Calculated properties

According to BEEF-vdW, a neutral Zn vacancy (4-fold site) in Sr2PtZn3Ga4 (P-4m2) (30-atom cell, from the pure elements) (remark: doubtful: it includes the strain energy of another functional's geometry) has a defect formation enthalpy ΔHf of 0.42 eV.
According to BEEF-vdW, a (110) slab of FePdAl2 (P4/mmm) (film 8.3 angstroms in thickness) has a WF of 4.97 eV.
According to vdW-DF, a (100) slab of ScMnPt2 (I4/mmm) (film 4.1 angstroms in thickness) has a net spin moment of 1.13 μB/atom.
At the PBEsol level, the (001) surface of YCu4P2 (P42/mnm) (3.7 Å film) shows a WF of 3.75 eV.
According to r²SCAN, neutral antisite strontium on the manganese sublattice in Sr2MnS2F2 (P-4m2) (28-atom cell, chemical potentials of the pure elements) (remark: doubtful: it includes the strain energy of another functional's geometry) has a defect formation enthalpy ΔHf of -0.11 eV.
At the rev-vdW-DF2 level, Bi4SeS2Te3 (Pm) shows a density of 7.362 g/cc, a mean nearest-neighbour (NN) spacing of 2.984 Å, a length of lattice vector a of 7.341 Å, a cell length b of 4.240 Å, a c lattice constant of 19.89 Å and a ∠(a, c) of the conventional cell of 97.14 degrees.
According to EAM (force field), the (10-11) surface of Pt4Ag (R-3m) (7.2 Å film) has a γ_surf of 2.17 J m-2.
According to WC, Be substituting for Si (site 2 of 3) in open-framework Si (Si24) (Cmcm) (1.67% Be) has a total spin magnetic moment of the cell of 0.000 μ_B and a largest single-site spin moment (m_max) of 0.000 μ_B.
At the LDA level, Zn4Se5O3 (P-43m) (remark: doubtful: the cell and its end members may not have kept one structure) shows an enthalpy of mixing ΔH_mix from the Fm-3m end members ZnO2 and ZnSe2 of 180.0 meV/atom.
At the PBEsol level, GdLa2O3 (P-3m1) shows a density of states within about 0.2 eV of the Fermi energy of 0.499 states/eV per atom, a spin polarization ratio near the Fermi energy of -23.23 %, a G_Hill of 77.25 GPa, a VRH Young's modulus of 196.2 GPa, a second-order elastic constant C11 of 239.7 GPa and a second-order elastic constant C12 of 76.90 GPa.
According to r2SCAN+SOC, a (100) slab of BaRh2GaAs (I4mm) (film 4.2 angstroms in thickness) (remark: doubtful: it includes the strain energy of another functional's geometry) has a γ_surf of 1.16 J m-2.
According to PBEsol, a (10-10) slab of Zr3Mn3Ge2Si (P-62m) (film 17.0 angstroms in thickness) has a net spin moment of 0.68 μB/atom.